Computed values

r²SCAN+rVV10 gives the band of the rock of CH3 bonded to N (mixed with the antisymmetric N-C stretch of CH3 bonded to N; the 3rd highest in wavenumber of 3 such; one mode per cell) at the reacting site after the step Zn-O-H* + Hf(NMe2)4 → Zn-O-Hf(NMe2)3* + HNMe2 (earlier: ZnMe2 binds at O-H and loses Me as CH4, then H2O replaces the grafted group's Me with OH, releasing CH4) on α-cristobalite SiO2(101) with a single-silanol density of 4.9 nm⁻² (1.6 nm² supercell) (remark: the product may have lower forms) a contribution of the assigned motion to the band of 43 %.